| formula | space group | case | functional | ⟨d_NN⟩ [angstrom] | shortest Ta–X distance (X in the first shell) [angstrom] | longest Ta–X distance (X = first-shell neighbor) [angstrom] |
|---|---|---|---|---|---|---|
| ordered ScTa0.5Nb0.5Se3 | R3, No. 146 | +3% (0001) biaxial strain, out-of-plane dimension fixed | DFT (PBE) | 2.675 | 2.649 | 2.680 |